Simulation summary

| formula | space group | system | method | remark | work function Φ [eV] |
|---|---|---|---|---|---|
| Cu2SiS3 | - | (010) film, about 11 Å thick (on the ordered crystal's own axes), with Te for the outermost S | rev-vdW-DF2 | - | 3.82 |
| intermetallic PdNi₃(101̄0) slab | R3̄m, rhombohedral | 5.9 Å thick film | SOGGA | - | 4.85 |
| Sc₅GeS₄ | - | (110) surface slab, thickness ≈ 12 Å, indexed as {210} in the underlying cubic cell, Lu substituted for the outermost Sc | r2SCAN meta-GGA | - | 2.33 |
| intermetallic UHg₂(112̄0) slab | P6/mmm, hexagonal | 5.1 Å thick film | HSE06 hybrid DFT | doubtful | 3.82 |
| intermetallic Nb₃MoRu(010) slab | Cmcm, orthorhombic | 16.1 Å thick film | r2SCAN meta-GGA | - | 4.02 |
| barium iron phosphide (BaFeP) | P4/nmm, tetragonal | (100) face, 11.4 Å thick film | HSE06 hybrid DFT | - | 2.71 |
| intermetallic RuIr(101̄0) slab | P3̄m1, trigonal | 4.7 Å thick film | optB88-vdW | - | 5.54 |
| Ag13In2 | P-1 | (100) surface, 9.9 Å film | r2SCAN meta-GGA | - | 4.19 |